Simulation summary

We ran DFT-r2SCAN on an isolated sheet of Cu2MoCl6 and found that its cell parameter a is 6.318 Å and its distance between the outermost atomic planes is 2.869 Å.
When ordered In0.625Ga0.375P0.375As0.625 [#25] is calculated with DFT-r2SCAN, the cell parameter a is 4.143 Å, the cell parameter along the b axis is 8.274 Å and the c-axis length is 11.78 Å.
We ran DFT-r2SCAN on a Br-for-Se substitution in ordered Cd0.5Hg0.5Se0.25Te0.75 [#6] (25% Br substitution) and found that its cell parameter a is 7.911 Å, its cell parameter along the b axis is 4.650 Å, its c-axis length is 7.988 Å, its mean dopant–neighbour distance over the 4 closest atoms is 3.097 Å and its relative change in volume per atom is 2.321 %.
When a Li-for-Zn substitution (4-fold site) in Sr2Zn3InAl4 [#21] (site fraction 1/9) is calculated with DFT-r2SCAN, the cell parameter a is 6.195 Å, the cell parameter along the b axis is 6.206 Å, the c-axis length is 11.31 Å, the mean dopant–neighbour distance over the 4 closest atoms is 2.827 Å and the relative change in volume per atom is 0.842 %.
When V6GeSb [#200] is calculated with DFT-r2SCAN, the cell parameter a is 4.826 Å.
We ran DFT-r2SCAN on ordered Rb0.5K0.5MgBi [#99] and found that its cell parameter a is 4.932 Å, its c-axis length is 8.599 Å, its ρ_calc is 4.693 g/cm3, its mean NN distance is 3.236 Å and its average distance between Bi and its 4 nearest neighbours is 2.996 Å.
We ran DFT-r2SCAN on Ag2CdSnS2Se2 [#5] and found that its cell parameter a is 13.49 Å, its cell parameter along the b axis is 5.854 Å and its c-axis length is 5.875 Å.
We ran DFT-r2SCAN on substitutional Sc (12-fold site) in β-tungsten (site fraction 1/32) and found that its cell parameter a is 5.064 Å, its mean dopant–neighbour distance over the 12 closest atoms is 2.866 Å and its relative change in volume per atom is 0.567 %.